DFT results

compound	case	functional	remark	Ga 1s XPS binding energy shift (initial-state approximation) referenced to the mean of all Ga sites in the defect-free film [eV]	initial-state gallium 1s core-electron binding energy minus that of the same atom without the defect [eV]
a-Ga2O3	Ga atom (bonded to 5 O; 3.31 Å from the defect) at an O vacancy holding one H (charge +1; as H on metal; the missing O was bonded to 3 Ga; nearest metals Ga at 1.9 Å, Ga at 2.2 Å, Ga at 2.6 Å, Ga at 2.7 Å and Ga at 2.9 Å)	DFT-r2SCAN	not checked against measurements; a learned potential made the glass; without the cell's charged background, about 0.2 eV higher per unit of positive charge; with the core hole its sign may differ	-0.01	0.03